Calculated properties

crystal; symmetry; case; measured; method; remark; result
Sn3Si2Ge3; Cm; -; -; r2SCAN; -; volume per atom 26.5 Å³ per atom
zinc-blende gallium antimonide; -; -; a = 6.1 Å (zincblende, 298 K); PBE; -; lattice parameter a 6.215 Å
Al2B3As3P2; Cm; -; -; LDA; doubtful: the gap is so narrow that the bands may be crossed or inverted; calculated energy gap 0.09 eV
WMoO6 (tungsten molybdenum oxide); Pmn2_1; isolated sheet, 2L; -; r2SCAN0; -; E_vac − E_CBM 7.16 eV
zinc-blende ZnO (110) surface; -; d_slab = 4.9 Å; ZnO (P63mc): electron affinity = 4.2 eV (approximate value); PBE+D3(BJ)+U; -; E_vac − E_CBM 4.28 eV
cubic barium chloride (111) surface; Fm-3m; d_slab = 8.5 Å; -; LDA; -; E_vac − E_VBM 7.24 eV
half-Heusler TiNiGe; F-43m; -; -; PBE0; -; calculated energy gap 1.55 eV
YSc3InN5; Imm2; (010) surface, 6.9 Å film; -; PBE; -; E_vac − E_VBM 3.72 eV
wurtzite cadmium sulfide; -; -; formation enthalpy = -161.9 kJ/mol (greenockite, 298.15 K); PBE; -; E_form -0.65 eV atom⁻¹
WSSe; P-6m2; V substituting for W (next to 6 S), 1 in 8; -; PBE+D3(BJ); -; "lattice parameter a 3.221 Å; cell length c 12.29 Å; mean distance between the dopant and its 6 nearest neighbours 2.369 Å; relative change in volume per atom -0.991 %"
zinc-blende beryllium sulfide (110) surface; -; d_slab = 20.7 Å; -; WC; -; E_vac − E_CBM 2.27 eV
Ni3Zn2Sn2; C2/m; (001) surface, 14.1 Å film; -; PBEsol; -; E_surf 1.31 J m⁻²